Task: estimate the r2SCAN+U result for Li₅Mn₄O₁₀ [C2].
Answer: volumetric mass density 4.06 g/cm3 and decomposition energy (negative if stable) 46 meV atom⁻¹

Task: estimate the r2SCAN+rVV10 result for Zr₂Te₄O₁₁Cl₂ [P-1].
Answer: calculated smallest direct gap 3.56 eV

Q: What does r²SCAN give for LaSc₄Al₅ [R-3m] (spin polarization neglected)?
A: The rigidity modulus is 38 GPa and the E is 98 GPa.

Task: estimate the HSE06 result for SrBeGe2S6 [P1].
Answer: calculated energy band gap 3.53 eV

Task: estimate the r²SCAN result for Ce4Ni3Pt [Pmm2].
Answer: E_form -0.48 eV per atom

Task: estimate the GGA-PBEsol result for Cs₃Pd₆Se₈ [Amm2].
Answer: volumetric mass density 5.51 g/cm3 and Fermi-level density of states 0.44 per eV per atom

Q: What does GGA-PBE give for Tl₂TiO₃ [Cmcm]?
A: The volumetric mass density is 7.91 g/cm3, the decomposition energy (negative if stable) is 80 meV atom⁻¹ and the cohesive energy per atom is 4.94 eV per atom.

Q: What does r²SCAN give for RbGeBr₃ (rubidium germanium bromide) [Pna2₁]?
A: The net magnetic moment μ is 0.00 μB per atom.